Relaxed structures from a DFT study of vanadium (V, which isn't a vacancy) on Si's site next to a vacancy of Si in SiC (P63mc)

They can include metastable forms and reference structures, such as a clean host or a free molecule. Learned potentials proposed many of the starting structures, and made any amorphous part.

A periodic cell (C200Si198V, charge -2, net moment 1 μB), relaxed in DD-r2SCAN (15.1% exact exchange):
399
Lattice="15.3472 0 0 -7.6736 13.291 0 0 0 20.0951" pbc="T T T"
Si -0.001 0.001 0.002
Si 3.068 0 0.002
Si 6.139 -0.001 0.001
Si 9.209 0 0.001
Si 12.278 0.001 0.002
Si -1.535 2.661 0.007
Si 1.533 2.658 0.001
Si 4.603 2.659 0.001
Si 7.674 2.659 0.001
Si 10.744 2.659 0.002
Si -3.069 5.316 0.007
Si -0.003 5.315 0.007
Si 3.068 5.317 0.001
Si 6.139 5.317 0.001
Si 9.209 5.317 0.002
Si -4.603 7.972 0.004
Si -1.536 7.971 0.006
Si 1.533 7.973 0.003
Si 4.603 7.974 0.002
Si 7.674 7.974 0.002
Si -6.139 10.632 0.002
Si -3.071 10.631 0
Si 0 10.631 0
Si 3.069 10.632 0.002
Si 6.138 10.633 0.002
C -0.001 0.001 1.883
C 3.069 -0.001 1.882
C 6.138 -0.001 1.882
C 9.208 -0.001 1.882
C 12.277 0 1.883
C -1.536 2.662 1.887
C 1.534 2.656 1.878
C 4.603 2.658 1.882
C 7.673 2.657 1.881
C 10.742 2.657 1.881
C -0.002 5.314 1.884
C 3.07 5.317 1.878
C 6.138 5.316 1.882
C 9.207 5.316 1.881
C 12.276 5.314 1.885
C -4.604 7.972 1.885
C -1.537 7.971 1.885
C 1.534 7.973 1.882
C 4.603 7.974 1.883
C 7.673 7.974 1.883
C -6.14 10.632 1.883
C -3.071 10.632 1.879
C 0.001 10.632 1.879
C 3.069 10.632 1.883
C 6.138 10.633 1.884
Si -0.001 1.776 2.518
Si 3.067 1.773 2.515
Si 6.138 1.772 2.514
Si 9.209 1.773 2.515
Si 12.278 1.776 2.519
Si -1.538 4.436 2.542
Si 1.534 4.429 2.52
Si 4.601 4.431 2.515
Si 7.674 4.43 2.515
Si 10.743 4.43 2.526
Si -3.07 7.079 2.531
Si 0 7.082 2.526
Si 3.067 7.086 2.517
Si 6.138 7.088 2.515
Si 9.209 7.086 2.517
Si -4.604 9.744 2.515
Si -1.536 9.745 2.512
Si 1.533 9.743 2.516
Si 4.603 9.746 2.515
Si 7.673 9.746 2.515
Si -6.14 12.405 2.514
Si -3.07 12.403 2.514
Si 0 12.402 2.514
Si 3.069 12.405 2.515
Si 6.138 12.406 2.515
C 0 1.773 4.401
C 3.069 1.77 4.4
C 6.138 1.77 4.401
C 9.205 1.769 4.4
C 12.277 1.773 4.403
C -1.539 4.438 4.42
C 1.538 4.428 4.386
C 4.604 4.43 4.4
C 7.669 4.429 4.399
C 10.74 4.43 4.397
C -3.073 7.082 4.413
C 0.002 7.086 4.402
C 3.069 7.088 4.403
C 6.138 7.088 4.402
C 9.206 7.088 4.403
C -4.606 9.748 4.4
C 1.535 9.746 4.402
C 4.604 9.747 4.403
C 7.672 9.747 4.402
C -1.536 9.75 4.389
C -6.14 12.405 4.401
C -3.071 12.403 4.401
C -0.001 12.402 4.401
C 3.07 12.405 4.403
C 6.138 12.406 4.402
Si 0 0.007 5.025
Si 3.069 0.001 5.024
Si 9.206 -0.001 5.025
Si 12.277 0.006 5.027
Si -1.533 2.673 5.034
Si 1.533 2.669 5.031
Si 4.602 2.658 5.023
Si 7.673 2.657 5.023
Si 10.741 2.665 5.03
Si 3.06 5.311 5.033
Si 6.136 5.313 5.026
Si 9.21 5.311 5.03
Si -4.599 7.971 5.029
Si -1.534 7.957 5.026
Si 1.527 7.968 5.033
Si 4.6 7.971 5.027
Si 7.674 7.972 5.026
Si -6.138 10.633 5.024
Si -3.067 10.627 5.026
Si -0.004 10.626 5.026
Si 3.067 10.632 5.026
Si 6.138 10.634 5.025
Si -1.536 13.288 5.023
Si -3.063 5.319 5.125
Si -0.005 5.321 5.097
C -1.534 8.162 6.846
C -0.001 0 6.907
C 12.279 -0.001 6.91
C 1.537 2.643 6.911
C 10.73 2.63 6.909
C -1.532 2.661 6.905
C 4.604 2.656 6.907
C 7.67 2.655 6.907
C 0.1 5.282 6.886
C 3.094 5.323 6.912
C 6.133 5.317 6.908
C 9.166 5.322 6.908
C 12.151 5.264 6.93
C 1.545 7.974 6.91
C 4.607 7.976 6.909
C 7.667 7.978 6.909
C 10.728 7.979 6.904
C -3.079 10.638 6.91
C 0.008 10.637 6.91
C 3.072 10.633 6.909
C 6.138 10.635 6.908
C 9.204 10.636 6.907
C -4.604 13.288 6.907
C -1.536 13.287 6.907
C 1.531 13.283 6.907
Si 1.535 0.892 7.531
Si 4.603 0.886 7.532
Si 7.673 0.884 7.532
Si 10.738 0.882 7.532
Si 13.815 0.902 7.532
Si 6.137 3.545 7.531
Si 9.212 3.549 7.525
Si -0.007 3.609 7.517
Si 3.061 3.55 7.527
Si 12.276 3.572 7.504
Si 1.499 6.178 7.52
Si 4.602 6.199 7.532
Si 7.66 6.2 7.533
Si 10.743 6.189 7.505
Si -3.081 8.842 7.539
Si 0.01 8.842 7.54
Si 3.066 8.855 7.534
Si 6.136 8.862 7.534
Si 9.205 8.861 7.534
Si -4.607 11.521 7.534
Si -1.535 11.51 7.532
Si 1.534 11.517 7.534
Si 4.604 11.521 7.534
Si 7.672 11.524 7.533
C 1.538 0.882 9.427
C 4.606 0.886 9.426
C 7.674 0.886 9.425
C 10.738 0.874 9.426
C 13.823 0.868 9.425
C 12.301 3.445 9.403
C 0.011 3.534 9.424
C 3.074 3.543 9.425
C 6.14 3.545 9.425
C 9.212 3.548 9.423
C 1.546 6.201 9.426
C 4.604 6.204 9.427
C 7.657 6.206 9.427
C 10.658 6.276 9.402
C -3.079 8.873 9.43
C 0.003 8.864 9.43
C 3.068 8.86 9.427
C 6.134 8.863 9.427
C 9.193 8.883 9.427
C -4.607 11.524 9.427
C -1.534 11.521 9.427
C 1.534 11.517 9.427
C 4.603 11.517 9.427
C 7.671 11.52 9.426
C -1.513 6.219 9.64
V -3.032 5.344 9.81
Si 3.069 0.002 10.044
Si 6.14 0.001 10.043
Si 12.28 0 10.041
Si -1.509 2.642 10.039
Si 1.537 2.659 10.038
Si 4.604 2.66 10.042
Si 7.677 2.661 10.041
Si 10.746 2.652 10.042
Si 0.015 5.303 10.034
Si 3.067 5.317 10.041
Si 6.132 5.318 10.045
Si 9.199 5.323 10.043
Si -4.617 8.002 10.047
Si 1.531 7.964 10.041
Si 4.601 7.974 10.043
Si 7.669 7.978 10.043
Si -6.144 10.642 10.046
Si -3.071 10.638 10.044
Si 0 10.63 10.044
Si 3.068 10.63 10.043
Si 6.137 10.634 10.044
Si -7.669 13.288 10.044
Si 1.534 13.287 10.045
Si -1.542 7.993 10.051
C 0.003 0 11.933
C 3.071 0.002 11.933
C 6.14 0.001 11.931
C 9.207 0 11.932
C 12.279 0 11.93
C -1.529 2.655 11.929
C 1.54 2.657 11.932
C 4.606 2.658 11.931
C 7.675 2.659 11.929
C 10.741 2.654 11.928
C 0.017 5.311 11.938
C 3.073 5.314 11.934
C 6.137 5.316 11.933
C 9.202 5.318 11.929
C 12.266 5.312 11.9
C -4.607 7.983 11.932
C -1.533 7.995 11.944
C 1.536 7.975 11.932
C 4.604 7.975 11.932
C 7.672 7.977 11.931
C -6.139 10.637 11.934
C -3.07 10.638 11.933
C 0 10.636 11.934
C 3.069 10.633 11.932
C 6.139 10.634 11.932
Si -1.54 4.442 12.526
Si 10.751 4.436 12.533
Si -3.065 7.078 12.53
Si 0.002 1.776 12.557
Si 3.07 1.774 12.557
Si 6.14 1.774 12.556
Si 9.211 1.773 12.555
Si 12.281 1.776 12.551
Si 1.537 4.429 12.561
Si 4.604 4.431 12.558
Si 7.674 4.432 12.556
Si -0.002 7.086 12.55
Si 3.067 7.087 12.556
Si 6.138 7.089 12.557
Si 9.21 7.09 12.554
Si -4.603 9.749 12.559
Si 1.533 9.745 12.556
Si 4.604 9.747 12.557
Si 7.674 9.748 12.557
Si -1.535 9.752 12.565
Si -6.138 12.407 12.559
Si -3.069 12.407 12.558
Si 0.001 12.405 12.558
Si 3.07 12.406 12.556
Si 6.14 12.407 12.556
C 6.14 1.773 14.449
C 9.208 1.772 14.448
C 12.278 1.773 14.446
C -1.536 4.431 14.437
C 7.673 4.43 14.449
C 10.74 4.429 14.441
C -3.07 7.089 14.439
C 0 7.089 14.448
C 6.139 7.089 14.45
C 9.208 7.089 14.448
C 4.604 9.747 14.45
C 7.674 9.748 14.45
C 3.07 12.405 14.449
C 6.139 12.406 14.45
C 0.002 1.772 14.45
C 3.071 1.772 14.451
C 1.539 4.428 14.455
C 4.605 4.43 14.451
C 3.069 7.088 14.45
C -4.604 9.75 14.452
C 1.534 9.747 14.45
C -1.535 9.753 14.456
C -6.138 12.406 14.452
C -3.069 12.407 14.451
C 0 12.406 14.451
Si 0 0.002 15.07
Si 3.07 0.001 15.07
Si 6.139 0.001 15.07
Si 9.209 0.001 15.069
Si 12.278 0.003 15.068
Si -1.535 2.663 15.062
Si 1.536 2.659 15.071
Si 4.605 2.659 15.07
Si 7.675 2.659 15.068
Si 10.744 2.662 15.064
Si -3.07 5.316 15.056
Si -0.003 5.315 15.062
Si 3.069 5.316 15.071
Si 6.139 5.316 15.069
Si 9.211 5.315 15.064
Si -4.601 7.973 15.064
Si -1.537 7.974 15.063
Si 1.532 7.973 15.068
Si 4.603 7.974 15.069
Si 7.675 7.974 15.068
Si -6.138 10.634 15.07
Si -3.069 10.635 15.072
Si 0 10.634 15.072
Si 3.069 10.633 15.069
Si 6.139 10.634 15.069
C -3.07 5.316 16.948
C -0.001 0 16.955
C 3.069 0 16.955
C 6.139 0 16.955
C 9.209 0 16.954
C 12.278 0.001 16.953
C -1.535 2.659 16.951
C 1.535 2.658 16.956
C 4.605 2.658 16.955
C 7.674 2.658 16.954
C 10.743 2.659 16.952
C -0.001 5.316 16.951
C 3.07 5.317 16.956
C 6.139 5.317 16.954
C 9.209 5.317 16.952
C -4.604 7.974 16.952
C -1.536 7.974 16.952
C 1.534 7.975 16.954
C 4.604 7.975 16.954
C 7.674 7.975 16.954
C -6.14 10.633 16.955
C -3.07 10.634 16.957
C 0.001 10.633 16.956
C 3.07 10.633 16.954
C 6.139 10.633 16.954
Si 1.534 0.886 17.584
Si 4.604 0.886 17.584
Si 7.674 0.886 17.583
Si 10.743 0.888 17.582
Si 13.812 0.889 17.583
Si -0.001 3.545 17.583
Si 3.069 3.545 17.584
Si 6.139 3.545 17.583
Si 9.21 3.545 17.582
Si 12.278 3.546 17.581
Si -1.536 6.201 17.581
Si 1.532 6.202 17.583
Si 4.604 6.203 17.584
Si 7.675 6.202 17.583
Si 10.745 6.202 17.581
Si -3.069 8.859 17.583
Si -0.002 8.859 17.583
Si 3.068 8.86 17.584
Si 6.139 8.861 17.584
Si 9.209 8.86 17.583
Si -4.605 11.519 17.584
Si -1.535 11.519 17.584
Si 1.535 11.519 17.584
Si 4.604 11.52 17.583
Si 7.673 11.52 17.584
C 1.534 0.885 19.472
C 4.604 0.886 19.473
C 7.673 0.886 19.472
C 10.743 0.886 19.471
C 13.812 0.888 19.473
C -0.001 3.544 19.472
C 3.069 3.544 19.472
C 6.139 3.544 19.472
C 9.208 3.544 19.471
C 12.277 3.545 19.471
C -1.536 6.201 19.471
C 1.533 6.202 19.472
C 4.604 6.203 19.472
C 7.673 6.203 19.471
C 10.743 6.202 19.472
C -3.07 8.86 19.473
C -0.001 8.859 19.473
C 3.069 8.86 19.473
C 6.139 8.861 19.473
C 9.209 8.86 19.473
C -4.605 11.519 19.473
C -1.535 11.519 19.473
C 1.535 11.519 19.472
C 4.604 11.519 19.473
C 7.673 11.519 19.473

A periodic cell (C200Si198V, charge -3), relaxed in DD-r2SCAN (15.1% exact exchange):
399
Lattice="15.3472 0 0 -7.6736 13.291 0 0 0 20.0951" pbc="T T T"
Si 3.068 0 0.002
Si 6.138 -0.001 0.001
Si 9.208 0 0.001
Si 12.277 0.001 0.002
Si 15.345 0 0.002
Si -1.537 2.661 0.006
Si 1.532 2.659 0
Si 4.603 2.659 0.001
Si 7.673 2.659 0
Si 10.743 2.66 0.003
Si -3.07 5.318 0.008
Si -0.005 5.318 0.007
Si 3.068 5.318 0.001
Si 6.138 5.318 0.001
Si 9.209 5.317 0.003
Si -4.602 7.972 0.007
Si -1.538 7.973 0.008
Si 1.532 7.975 0.004
Si 4.603 7.975 0.002
Si 7.674 7.974 0.002
Si -6.139 10.632 0.002
Si -3.071 10.632 0.001
Si 0 10.632 0.001
Si 3.068 10.633 0.002
Si 6.138 10.633 0.002
C 3.067 0 1.882
C 6.137 0 1.881
C 9.206 -0.001 1.88
C 12.276 0 1.883
C 15.345 0 1.882
C -1.538 2.661 1.886
C 1.532 2.657 1.878
C 4.601 2.658 1.881
C 7.67 2.658 1.878
C 10.741 2.657 1.88
C -0.006 5.317 1.886
C 3.068 5.318 1.879
C 6.136 5.317 1.881
C 9.206 5.316 1.88
C 12.274 5.317 1.885
C -4.602 7.972 1.887
C -1.539 7.975 1.885
C 1.533 7.975 1.883
C 4.602 7.975 1.884
C 7.672 7.974 1.883
C -3.073 10.634 1.876
C 0 10.634 1.877
C 3.068 10.633 1.884
C 6.137 10.633 1.884
C 9.207 10.632 1.882
Si -0.003 1.774 2.516
Si 3.065 1.773 2.515
Si 6.137 1.772 2.514
Si 9.206 1.772 2.514
Si 12.275 1.774 2.519
Si -1.545 4.436 2.536
Si 1.531 4.431 2.513
Si 4.6 4.431 2.515
Si 7.672 4.43 2.514
Si 10.743 4.431 2.53
Si -3.067 7.082 2.546
Si -0.007 7.092 2.528
Si 3.065 7.089 2.518
Si 6.138 7.088 2.516
Si 9.21 7.087 2.52
Si -4.602 9.744 2.518
Si -1.537 9.748 2.52
Si 1.53 9.746 2.519
Si 4.602 9.747 2.517
Si 7.673 9.746 2.516
Si -6.14 12.404 2.515
Si -3.071 12.402 2.516
Si -0.002 12.402 2.516
Si 3.067 12.405 2.516
Si 6.137 12.406 2.516
C -0.001 1.77 4.398
C 3.065 1.772 4.401
C 6.133 1.771 4.399
C 9.2 1.768 4.394
C 12.274 1.771 4.401
C -1.545 4.433 4.416
C 1.535 4.428 4.388
C 4.599 4.431 4.4
C 7.665 4.428 4.395
C 10.739 4.428 4.398
C -3.067 7.081 4.422
C -0.002 7.093 4.401
C 3.067 7.089 4.403
C 6.137 7.089 4.403
C 9.207 7.088 4.401
C -4.605 9.748 4.398
C 1.532 9.747 4.403
C 4.602 9.747 4.403
C 7.672 9.746 4.402
C -1.537 9.754 4.381
C -6.141 12.404 4.401
C -3.073 12.406 4.4
C -0.003 12.405 4.399
C 3.067 12.404 4.402
C 6.137 12.404 4.402
Si -0.001 0.002 5.026
Si 3.068 -0.001 5.026
Si 9.202 0 5.027
Si 12.274 0.004 5.029
Si -1.536 2.665 5.031
Si 1.528 2.663 5.029
Si 4.599 2.659 5.025
Si 7.67 2.657 5.024
Si 10.734 2.662 5.03
Si -0.017 5.327 5.03
Si 3.06 5.316 5.029
Si 6.135 5.314 5.026
Si 9.209 5.309 5.029
Si -4.592 7.969 5.035
Si 1.523 7.971 5.036
Si 4.6 7.973 5.028
Si 7.678 7.97 5.029
Si -6.134 10.629 5.027
Si -3.063 10.625 5.033
Si -0.012 10.628 5.034
Si 3.063 10.632 5.029
Si 6.139 10.632 5.027
Si -1.538 13.288 5.025
Si -3.067 5.321 5.146
Si -1.535 7.97 5.097
C 0.165 5.224 6.845
C 3.065 0.002 6.907
C 6.134 0 6.906
C 1.531 2.648 6.911
C 10.716 2.612 6.896
C 13.81 2.641 6.896
C 4.597 2.658 6.907
C 7.664 2.655 6.905
C 12.155 5.227 6.95
C 3.076 5.321 6.91
C 6.126 5.316 6.906
C 9.165 5.314 6.896
C -4.603 7.978 6.897
C 1.539 7.984 6.912
C 4.604 7.977 6.91
C 7.672 7.975 6.909
C -1.514 8.087 6.877
C -3.083 10.641 6.911
C 3.071 10.635 6.909
C 6.139 10.632 6.908
C 9.206 10.633 6.906
C 0.016 10.651 6.911
C 1.529 13.284 6.906
C 4.601 13.284 6.909
C 7.673 13.285 6.906
Si 1.532 0.884 7.535
Si 4.601 0.885 7.532
Si 7.671 0.883 7.532
Si 10.73 0.877 7.535
Si 13.81 0.887 7.537
Si -0.029 3.547 7.546
Si 3.058 3.548 7.534
Si 6.135 3.544 7.532
Si 9.212 3.546 7.525
Si 12.256 3.533 7.519
Si 1.523 6.22 7.548
Si 4.6 6.202 7.536
Si 7.665 6.197 7.534
Si 10.743 6.19 7.518
Si -3.019 8.815 7.52
Si -0.042 8.842 7.524
Si 3.061 8.861 7.536
Si 6.141 8.859 7.536
Si 9.224 8.854 7.534
Si -4.6 11.515 7.532
Si -1.536 11.507 7.528
Si 1.528 11.52 7.534
Si 4.603 11.517 7.536
Si 7.677 11.516 7.535
C 1.537 0.882 9.428
C 4.604 0.887 9.426
C 7.672 0.886 9.425
C 10.729 0.862 9.427
C 13.827 0.858 9.427
C 12.285 3.389 9.373
C 0.001 3.533 9.433
C 3.07 3.543 9.428
C 6.137 3.543 9.425
C 9.211 3.545 9.421
C 1.558 6.204 9.433
C 4.604 6.203 9.428
C 7.649 6.201 9.426
C 10.623 6.282 9.373
C -3.072 8.867 9.426
C 0.012 8.886 9.428
C 3.071 8.862 9.428
C 6.136 8.861 9.427
C 9.196 8.885 9.425
C -4.606 11.523 9.427
C -1.535 11.523 9.426
C 1.536 11.52 9.428
C 4.604 11.514 9.427
C 7.674 11.517 9.426
C -1.426 6.258 9.596
V -2.972 5.365 9.738
Si 12.277 -0.001 10.04
Si 10.756 2.648 10.036
Si 13.806 2.641 10.039
Si 1.53 2.657 10.044
Si 4.604 2.659 10.043
Si 7.682 2.662 10.038
Si 3.072 5.319 10.046
Si 6.135 5.318 10.044
Si 9.211 5.332 10.035
Si -1.524 7.988 10.038
Si 1.524 7.977 10.04
Si 4.602 7.975 10.043
Si 7.677 7.974 10.038
Si 10.737 7.98 10.03
Si -6.14 10.636 10.042
Si -3.069 10.624 10.037
Si 0.002 10.633 10.041
Si 3.067 10.632 10.043
Si 6.139 10.632 10.042
Si -4.604 13.289 10.043
Si -1.534 13.289 10.041
Si 1.532 13.285 10.044
Si 7.677 13.283 10.044
Si 0.016 5.316 10.055
C 3.072 0.001 11.933
C 6.14 0.002 11.932
C 9.207 0.002 11.934
C 12.279 -0.001 11.931
C -1.531 2.653 11.931
C 1.54 2.655 11.935
C 4.606 2.658 11.932
C 7.675 2.659 11.929
C 10.743 2.656 11.929
C -3.065 5.317 11.932
C 3.076 5.314 11.937
C 6.14 5.315 11.933
C 9.207 5.317 11.928
C -4.604 7.98 11.927
C -1.53 7.999 11.948
C 1.536 7.976 11.933
C 4.605 7.974 11.932
C 7.675 7.975 11.93
C -6.137 10.636 11.933
C -3.068 10.638 11.932
C 0.001 10.641 11.936
C 3.07 10.633 11.933
C 6.14 10.633 11.932
C -7.67 13.289 11.934
C 0.027 5.305 11.954
Si 12.28 1.78 12.55
Si -1.551 4.447 12.528
Si 10.774 4.448 12.524
Si -3.061 7.066 12.524
Si -0.007 7.086 12.55
Si 9.219 7.087 12.547
Si -0.002 1.776 12.555
Si 3.07 1.772 12.557
Si 6.143 1.774 12.554
Si 9.215 1.778 12.553
Si 1.538 4.429 12.568
Si 4.607 4.431 12.558
Si 7.683 4.434 12.552
Si 3.067 7.088 12.555
Si 6.142 7.088 12.554
Si -4.599 9.741 12.552
Si -1.534 9.748 12.563
Si 1.531 9.746 12.555
Si 4.604 9.747 12.555
Si 7.677 9.746 12.554
Si -6.137 12.404 12.557
Si -3.068 12.403 12.555
Si 0.001 12.406 12.558
Si 3.07 12.407 12.554
Si 6.14 12.407 12.554
C 6.14 1.773 14.449
C 9.209 1.773 14.449
C 12.279 1.773 14.448
C -1.527 4.428 14.448
C 7.675 4.431 14.449
C 10.741 4.429 14.444
C -3.067 7.095 14.446
C 6.14 7.089 14.449
C 9.21 7.089 14.447
C 4.605 9.747 14.449
C 7.675 9.747 14.449
C 3.07 12.406 14.45
C 6.14 12.405 14.45
C 0.003 1.771 14.452
C 3.072 1.772 14.452
C 1.544 4.426 14.461
C 4.607 4.43 14.453
C 0.001 7.089 14.452
C 3.071 7.088 14.451
C -4.603 9.749 14.45
C 1.535 9.748 14.451
C -1.533 9.756 14.459
C -6.137 12.406 14.452
C -3.068 12.407 14.451
C 0.001 12.408 14.453
Si 0.001 0.002 15.068
Si 3.071 0 15.069
Si 6.14 0.001 15.068
Si 9.209 0.003 15.067
Si 12.279 0.004 15.066
Si -1.533 2.665 15.063
Si 1.537 2.658 15.071
Si 4.606 2.659 15.068
Si 7.676 2.66 15.066
Si 10.745 2.666 15.062
Si -3.067 5.318 15.05
Si -0.001 5.314 15.064
Si 3.072 5.316 15.072
Si 6.143 5.316 15.067
Si 9.216 5.315 15.061
Si -4.597 7.973 15.062
Si -1.538 7.975 15.063
Si 1.532 7.973 15.067
Si 4.605 7.974 15.067
Si 7.679 7.973 15.065
Si -6.136 10.632 15.067
Si -3.068 10.634 15.07
Si 0 10.635 15.07
Si 3.069 10.634 15.067
Si 6.14 10.633 15.067
C -3.069 5.317 16.949
C 0 0 16.955
C 3.069 0 16.955
C 6.139 0.001 16.955
C 9.209 0.001 16.954
C 12.278 0 16.954
C -1.534 2.658 16.954
C 1.535 2.657 16.958
C 4.605 2.659 16.955
C 7.674 2.659 16.954
C 10.744 2.659 16.953
C 0.001 5.317 16.955
C 3.071 5.318 16.958
C 6.14 5.318 16.954
C 9.209 5.318 16.953
C -4.604 7.975 16.953
C -1.534 7.976 16.955
C 1.535 7.975 16.955
C 4.605 7.976 16.954
C 7.674 7.975 16.954
C -6.139 10.633 16.955
C -3.07 10.634 16.957
C 0.002 10.634 16.957
C 3.07 10.633 16.954
C 6.139 10.633 16.954
Si 1.534 0.886 17.584
Si 4.604 0.886 17.583
Si 7.674 0.887 17.582
Si 10.744 0.889 17.582
Si 13.812 0.889 17.583
Si -0.002 3.546 17.583
Si 3.069 3.545 17.584
Si 6.14 3.545 17.582
Si 9.211 3.546 17.581
Si 12.278 3.548 17.581
Si -1.536 6.203 17.582
Si 1.533 6.203 17.584
Si 4.605 6.203 17.583
Si 7.676 6.203 17.582
Si 10.746 6.202 17.581
Si -3.069 8.859 17.583
Si -0.002 8.86 17.584
Si 3.069 8.861 17.583
Si 6.14 8.861 17.582
Si 9.211 8.859 17.583
Si -4.605 11.519 17.583
Si -1.535 11.519 17.583
Si 1.535 11.52 17.583
Si 4.604 11.52 17.583
Si 7.674 11.519 17.583
C 1.533 0.885 19.473
C 4.603 0.886 19.473
C 7.673 0.886 19.471
C 10.743 0.886 19.472
C 13.811 0.887 19.474
C -0.002 3.545 19.474
C 3.069 3.545 19.473
C 6.138 3.545 19.472
C 9.207 3.545 19.471
C 12.277 3.546 19.473
C -1.537 6.203 19.473
C 1.533 6.203 19.474
C 4.604 6.204 19.472
C 7.673 6.203 19.472
C 10.743 6.203 19.472
C -3.071 8.861 19.473
C -0.001 8.86 19.474
C 3.069 8.861 19.473
C 6.138 8.861 19.473
C 9.209 8.86 19.474
C -4.606 11.52 19.472
C -1.535 11.519 19.472
C 1.535 11.519 19.471
C 4.604 11.519 19.473
C 7.672 11.519 19.473
